1. pyrite-type PdSe2(001), 6.2 Å film: LDA (remark: doubtful) D(E) averaged from about 0.2 eV below to about 0.2 eV above EF 0.314 states/eV per atom
2. ordered PtGe0.5Si0.5(100) in Pmn21, #31, 7.3 Å film: GGA-PBEsol D(E) averaged from about 0.2 eV below to about 0.2 eV above EF 0.432 states/eV per atom
3. SnTaS2(11-20) in P63/mmc, #194, 6.6 Å film: GGA-PBEsol D(E) averaged from about 0.2 eV below to about 0.2 eV above EF 0.281 states/eV per atom
4. IrPtSi2 in Pmc21, (010) surface, 12.0 Å film: GGA-PBEsol (remark: doubtful) D(E) averaged from about 0.2 eV below to about 0.2 eV above EF 0.197 states/eV per atom
5. WVO4 in Cmmm, (100) surface, 6.6 Å film: r²SCAN (remark: not the ground state) D(E) averaged from about 0.2 eV below to about 0.2 eV above EF 0.339 states/eV per atom, spin polarization near EF 62.39 %, largest atomic spin magnetic moment 1.037 Bohr magnetons
6. PtSeTe(11-20) in P3m1, #156, 3.9 Å film: rev-vdW-DF2 D(E) averaged from about 0.2 eV below to about 0.2 eV above EF 0.477 states/eV per atom
7. ordered NiGe0.5Si0.5(001) in P21, #4, 4.6 Å film: r2SCAN+rVV10 D(E) averaged from about 0.2 eV below to about 0.2 eV above EF 0.394 states/eV per atom
8. ReSTe in P63mc, #186: LDA D(E) averaged from about 0.2 eV below to about 0.2 eV above EF 0.769 states/eV per atom
9. CuZn, (110) film, about 8 Å thick, with Ti for the outermost Cu: GGA-PBE D(E) averaged from about 0.2 eV below to about 0.2 eV above EF 1.073 states/eV per atom
10. W(110), 4.5 Å film: PW91 D(E) averaged from about 0.2 eV below to about 0.2 eV above EF 0.947 states/eV per atom
11. 1T-TaS2 in P-3m1, #164: rev-vdW-DF2 D(E) averaged from about 0.2 eV below to about 0.2 eV above EF 0.473 states/eV per atom, mean Fermi speed 5.510 10⁵ m/s
12. NiCo2Si6(100) in I4/mmm, #139, 5.7 Å film: GGA-PBE D(E) averaged from about 0.2 eV below to about 0.2 eV above EF 0.491 states/eV per atom
13. NbTiSiGe in Cm, #8: revPBE D(E) averaged from about 0.2 eV below to about 0.2 eV above EF 0.459 states/eV per atom, mean Fermi speed 4.876 10⁵ m/s
14. Sn3CGe2 in P3m1, #156: GGA-PBE (remark: doubtful) D(E) averaged from about 0.2 eV below to about 0.2 eV above EF 0.115 states/eV per atom
15. tetragonal MoO2: LDA D(E) averaged from about 0.2 eV below to about 0.2 eV above EF 0.850 states/eV per atom, spin polarization near EF 27.99 %, largest atomic spin magnetic moment 1.245 Bohr magnetons
16. WP2(100) in C2/m, #12, 11.2 Å film: GGA-PBE D(E) averaged from about 0.2 eV below to about 0.2 eV above EF 0.470 states/eV per atom